DFT-PBE predicts that bcc In has a cell length a of 3.794 Å, a theoretical density of 6.981 g cm⁻³, an average nearest-neighbour interatomic distance of 3.286 Å, a smallest first-neighbour distance of indium of 3.286 Å and a maximum distance from In to its first-shell neighbors of 3.286 Å. In the lab, In (distorted ccp, I4/mmm) shows a density of 7.31 g/cm³.

DFT-PBEsol gives scandium indium nitride (Sc<sub>5</sub>InN<sub>6</sub>) (C2/m, #12) (remark: doubtful: the k-points may have missed a band edge, or a crossing of bands) a conduction-band effective mass of 0.34 mₑ.